First-principles data

ZnSnAs2(101)/ZnSnP2(101) stack, fit 3 by HSE06 (remark: not checked against measurements) => valence-band edge of ZnSnAs2 above that of ZnSnP2 0.44 eV, conduction-band edge of ZnSnAs2 above that of ZnSnP2 -0.62 eV
Pnma NiGe(001) on R-3c Cr2O3(01-12) by r2SCAN+rVV10 (remark: this method failed a lab check: work of separation) => work of separation 1.11 J m-2